DFT results

crystal, case, method, remark, ΔBE(Ta 4f7/2) vs. the substrate peak [eV]
"bare θ-TaN(0001), ending in Ta", "surface Ta atom (bonded to 3 N, and to Si and Cl of the adsorbate; level with the adsorbate-free surface's top heavy atom) beside reacted SiMe3Cl (split into C2H6Si (on Ta), CH3 (on Ta) and Cl (on Ta)), coverage 1.12 × 10¹⁴ cm⁻²", RPBE ΔSCF on r²SCAN+rVV10 geometries, "its lab check passed, but had no case like this; the surface is metastable, as it has a lower form; other products may be lower", -0.73